r2SCAN+rVV10 run on one Cu ad-atom on Cu(100), θ_O = 1/4 (remark: this method missed its lab check on metal adatoms; the added element's arrangement is assumed) finished: adsorption energy from the free atom (negative if bound) = -3.093 eV
RPBE run on Ru monomer on Mo(110) (remark: the same calculation in r2SCAN+rVV10 missed its lab check on metal adatoms) finished: adsorption energy from the free atom (negative if bound) = -5.771 eV
RPBE run on a single Cu adatom on Ru(0001) with Pt in a quarter of its top layer (remark: the same calculation in r2SCAN+rVV10 missed its lab check on metal adatoms; the added element's arrangement is assumed) finished: adsorption energy from the free atom (negative if bound) = -2.690 eV